DFT results

r²SCAN predicts that D022 NbPd3 (600 K) has a median mean free path of heat carriers of 6.5 nm, a median v_g (heat carriers) of 2.1 km s⁻¹ and a median relaxation time τ of the heat carriers of 3.6 ps.
r²SCAN+rVV10 gives monoclinic Cd2Sn2SbP3 (space group C2) (300 K) a median mean free path of heat carriers of 260 nm, a median v_g (heat carriers) of 2.2 km s⁻¹ and a median relaxation time τ of the heat carriers of 110 ps.
r²SCAN+U predicts that triclinic ZnNiP2O7 (space group P-1) (300 K) has a median mean free path of heat carriers of 32 nm, a median v_g (heat carriers) of 3.5 km s⁻¹ and a median relaxation time τ of the heat carriers of 7.7 ps.
r²SCAN+rVV10 gives KSmS2 (space group R-3m) (at 300 K) a median mean free path of heat carriers of 23 nm, a median v_g (heat carriers) of 2.3 km s⁻¹ and a median relaxation time τ of the heat carriers of 10 ps.
r²SCAN predicts that triclinic Na2HfSi2O7 (space group P-1) (300 K) has a median mean free path of heat carriers of 13 nm, a median v_g (heat carriers) of 3.1 km s⁻¹ and a median relaxation time τ of the heat carriers of 3.6 ps.
r²SCAN predicts that Ag3Ga2AlSe6 (space group I-4) (at 300 K) has a median mean free path of heat carriers of 14 nm, a median v_g (heat carriers) of 1.5 km s⁻¹ and a median relaxation time τ of the heat carriers of 6.5 ps.
r²SCAN+rVV10 predicts that orthorhombic Ba6As3O (space group Cmc21) (300 K) has a median mean free path of heat carriers of 29 nm, a median v_g (heat carriers) of 1.5 km s⁻¹ and a median relaxation time τ of the heat carriers of 15 ps.
r²SCAN gives Sr3Al2O6 (space group I4/mmm) (at 300 K) a median mean free path of heat carriers of 20 nm, a median v_g (heat carriers) of 3.7 km s⁻¹ and a median relaxation time τ of the heat carriers of 6.3 ps.
r²SCAN gives monoclinic nickel gallium sulfide (NiGa2S4) (space group C2) (300 K) a median mean free path of heat carriers of 33 nm, a median v_g (heat carriers) of 2.8 km s⁻¹ and a median relaxation time τ of the heat carriers of 12 ps.
r²SCAN+U predicts that monoclinic Ag3FeV2O8 (space group C2/c) (300 K) has a median mean free path of heat carriers of 1.7 nm, a median v_g (heat carriers) of 1.3 km s⁻¹ and a median relaxation time τ of the heat carriers of 1.8 ps.
r²SCAN gives 18H-SiC (space group P3m1) (at 600 K) a median mean free path of heat carriers of 160 nm, a median v_g (heat carriers) of 6.6 km s⁻¹ and a median relaxation time τ of the heat carriers of 15 ps.
r²SCAN gives orthorhombic Zr2Te (space group Pnma) (600 K) a median mean free path of heat carriers of 19 nm, a median v_g (heat carriers) of 2.4 km s⁻¹ and a median relaxation time τ of the heat carriers of 7.6 ps.
r²SCAN gives NaY(SO4)2 (space group P21/m) (at 300 K) a median mean free path of heat carriers of 11 nm, a median v_g (heat carriers) of 2.6 km s⁻¹ and a median relaxation time τ of the heat carriers of 3.8 ps.
r²SCAN+U gives trigonal BiFeSbO6 (space group P-3) (300 K) a median mean free path of heat carriers of 68 nm, a median v_g (heat carriers) of 2.8 km s⁻¹ and a median relaxation time τ of the heat carriers of 21 ps.
r²SCAN+rVV10 gives triclinic RhPS4 (space group P-1) (600 K) a median mean free path of heat carriers of 22 nm, a median v_g (heat carriers) of 3.3 km s⁻¹ and a median relaxation time τ of the heat carriers of 5.7 ps.
r²SCAN+U gives triclinic Cr2WF8 (space group P-1) (300 K) a median mean free path of heat carriers of 9.3 nm, a median v_g (heat carriers) of 2.5 km s⁻¹ and a median relaxation time τ of the heat carriers of 3.6 ps.